Simulation summary

r²SCAN+rVV10 gives H interstitial within a freestanding 2H-MoS$_2$ monolayer (remark: the same atoms are lower as another defect; not checked against measurements) a binding energy of the free neutral atom to the sheet (positive if bound) of 0.58 eV.

r²SCAN+rVV10 predicts that interstitial Li inside the layer in free-standing monolayer 2H-WSe2 (remark: the same atoms are lower as another defect; not checked against measurements) has a binding energy of the free neutral atom to the sheet (positive if bound) of -1.72 eV.